Simulation summary

DFT (r2SCAN) run on GaP (space group R-3m), (0001) surface, 6.4 Å film finished: ionization potential = 5.04 eV [observed: GaP (F-43m): ionisation energy = 6.01 eV]
DFT-PBEsol run on Cu1 Ni1 (space group C2/m) finished: magnetic moment = 0.09 μB/atom